First-principles data

formula, space group, method, result
BaSr2BiO6, P21/c, DFT (r2SCAN), barium electric field gradient (V_zz) -14.8 ×10²¹ V/m²; asymmetry parameter η of the Ba EFG tensor 0.52; Ba quadrupolar coupling constant C_Q (absolute value) 84.5 MHz; highest nuclear quadrupole resonance frequency of barium 44.1 MHz; strontium electric field gradient (V_zz) -6.44 ×10²¹ V/m²; asymmetry parameter η of the Sr EFG tensor 0.94
monoclinic C3H10CdNO7P, "Cc, No. 9", r2SCAN+rVV10, nitrogen electric field gradient (V_zz) 2.83 ×10²¹ V/m²; asymmetry parameter η of the N EFG tensor 0.98; N quadrupolar coupling constant C_Q (absolute value) 1.40 MHz; highest nuclear quadrupole resonance frequency of nitrogen 1.39 MHz; cadmium electric field gradient (V_zz) 5.42 ×10²¹ V/m²; asymmetry parameter η of the Cd EFG tensor 0.90
trigonal CsSrVBr6, "P312, No. 149", r2SCAN+U+rVV10, cesium electric field gradient (V_zz) -4.58 ×10²¹ V/m²; asymmetry parameter η of the Cs EFG tensor 0.00; Cs quadrupolar coupling constant C_Q (absolute value) 0.380 MHz; highest nuclear quadrupole resonance frequency of cesium 0.081 MHz; strontium electric field gradient (V_zz) 3.36 ×10²¹ V/m²; asymmetry parameter η of the Sr EFG tensor 0.00
trigonal TlCuTcF6, "P312, No. 149", DFT (r2SCAN), thallium electric field gradient (V_zz) -5.45 ×10²¹ V/m²; asymmetry parameter η of the Tl EFG tensor 0.00; copper electric field gradient (V_zz) 2.81 ×10²¹ V/m²; asymmetry parameter η of the Cu EFG tensor 0.00; Cu quadrupolar coupling constant C_Q (absolute value) 14.9 MHz; highest nuclear quadrupole resonance frequency of copper 7.46 MHz
orthorhombic V12PdGe3, "Pmmm, No. 47", DFT (r2SCAN), palladium electric field gradient (V_zz) 2.76 ×10²¹ V/m²; asymmetry parameter η of the Pd EFG tensor 0.96; Pd quadrupolar coupling constant C_Q (absolute value) 44.0 MHz; highest nuclear quadrupole resonance frequency of palladium 11.7 MHz
orthorhombic Na2AgAs, "Cmcm, No. 63", DFT (r2SCAN), arsenic electric field gradient (V_zz) -5.77 ×10²¹ V/m²; asymmetry parameter η of the As EFG tensor 0.52; As quadrupolar coupling constant C_Q (absolute value) 43.4 MHz; highest nuclear quadrupole resonance frequency of arsenic 22.6 MHz
Ni2GaAl, P4/mmm, DFT (r2SCAN), nickel electric field gradient (V_zz) -0.28 ×10²¹ V/m²; asymmetry parameter η of the Ni EFG tensor 0.00; Ni quadrupolar coupling constant C_Q (absolute value) 1.10 MHz; highest nuclear quadrupole resonance frequency of nickel 0.550 MHz; gallium electric field gradient (V_zz) -1.25 ×10²¹ V/m²; asymmetry parameter η of the Ga EFG tensor 0.00
scheelite-type calcium selenate, -, DFT (r2SCAN), calcium electric field gradient (V_zz) -0.104 ×10²¹ V/m²; asymmetry parameter η of the Ca EFG tensor 0.00; Ca quadrupolar coupling constant C_Q (absolute value) 0.103 MHz; highest nuclear quadrupole resonance frequency of calcium 0.022 MHz; selenium electric field gradient (V_zz) 1.76 ×10²¹ V/m²; asymmetry parameter η of the Se EFG tensor 0.00
K3Sr2US6, C2/m, r2SCAN+rVV10, strontium electric field gradient (V_zz) 3.20 ×10²¹ V/m²; asymmetry parameter η of the Sr EFG tensor 0.02; Sr quadrupolar coupling constant C_Q (absolute value) 23.6 MHz; highest nuclear quadrupole resonance frequency of strontium 3.93 MHz
orthorhombic Na2CaMgSb2, "Pmc21, No. 26", r2SCAN+rVV10, calcium electric field gradient (V_zz) 0.96 ×10²¹ V/m²; asymmetry parameter η of the Ca EFG tensor 0.31; Ca quadrupolar coupling constant C_Q (absolute value) 0.948 MHz; highest nuclear quadrupole resonance frequency of calcium 0.201 MHz; magnesium electric field gradient (V_zz) 0.83 ×10²¹ V/m²; asymmetry parameter η of the Mg EFG tensor 0.97
CsPCl6, R-3m, r2SCAN+rVV10, chlorine electric field gradient (V_zz) 30.3 ×10²¹ V/m²; asymmetry parameter η of the Cl EFG tensor 0.05; Cl quadrupolar coupling constant C_Q (absolute value) 59.9 MHz; highest nuclear quadrupole resonance frequency of chlorine 30.0 MHz
orthorhombic Rb3K4O2I3, "Immm, No. 71", r2SCAN+rVV10, oxygen electric field gradient (V_zz) -0.97 ×10²¹ V/m²; asymmetry parameter η of the O EFG tensor 0.22; O quadrupolar coupling constant C_Q (absolute value) 0.600 MHz; highest nuclear quadrupole resonance frequency of oxygen 0.178 MHz